We ran HSE06 on r²SCAN geometries on an O atom (bonded to 3 In and 1 Zn; 2.51 Å from the defect) at an O vacancy (charge +2; the missing O was bonded to 1 In, 1 Ga and 1 Zn; nearest metals Ga at 1.7 Å, Zn at 2.4 Å, In at 2.9 Å, Zn at 3.1 Å and In at 3.6 Å) in a-InGaZnO₄ model prepared by cooling at 270 K/ps (remark: such values missed their lab check; a learned potential made the glass; the structure isn't a minimum in HSE06; the sign means little, as η is near 1) and found that its quadrupole coupling C_Q of ¹⁷O is 2.39 MHz.
When an O atom (bonded to 1 In, 1 Ga and 2 Zn at 1.85 to 2.39 Å) in amorphous phase of In-Ga-Zn-O with 3:1:2 cation stoichiometry (pristine, quenched model 3) is calculated with HSE06 on r²SCAN geometries (remark: such values missed their lab check; a learned potential made the glass), the quadrupole coupling C_Q of ¹⁷O is -4.04 MHz.
When an O atom (bonded to 2 In and 1 Zn; 2.85 Å from the defect) at an O vacancy holding one H (charge +1; as H on metal; the missing O was bonded to 3 In and 1 Zn; nearest metals Zn at 1.8 Å, In at 2.2 Å, In at 2.4 Å, In at 2.6 Å and In at 3.2 Å) in amorphous phase of In-Ga-Zn-O with 2:1:2 cation stoichiometry is calculated with LAK on r²SCAN geometries (remark: such values missed their lab check; a learned potential made the glass), the quadrupole coupling C_Q of ¹⁷O is -2.69 MHz.
When an O atom (bonded to 1 In and 3 Zn; 3.84 Å from the defect) at an O vacancy (charge +2; the missing O was bonded to 1 In and 3 Zn; nearest metals Zn at 2.1 Å, In at 2.2 Å, Zn at 2.3 Å, Zn at 2.4 Å and In at 3.4 Å) in In-Zn-O in the amorphous phase (In:Zn at. ratio 1:3) is calculated with r2SCAN (remark: such values missed their lab check; a learned potential made the glass; includes a lasting rearrangement of the glass), the quadrupole coupling C_Q of ¹⁷O is -2.78 MHz and the field-gradient asymmetry η is 0.67.